Simulation summary

Q: What does PET-OMat-S (machine-learned potential) give for monoclinic ordered Hf1.5Zr0.5N2Se in Cm?
A: The volume is 15.2 Å³ per atom.